Ir on In's site in ZnInGaO4 [R3m] (ordered model, neutral, averaged over directions) was studied in r2SCAN + T-matrix and Boltzmann transport (remark: this method missed its lab check; the real, disordered material conducts heat much less well), where its lattice contribution to the thermal conductivity at 300 K with 1 × 10¹⁷ defects per cm³ equals 24.0 W/m-K, its phononic thermal conductivity at 300 K with 1 × 10¹⁸ defects per cubic centimeter equals 24.0 W/m-K, its kL (300 K, defect conc. 1e19 cm⁻³) equals 23.8 W/m-K, its lattice thermal conductivity κL (300 K, 1e20 defects/cm³) equals 22.7 W/m-K and its κ_lat(300 K) at a defect concentration of 1×10²¹ cm⁻³ equals 17.3 W/m-K.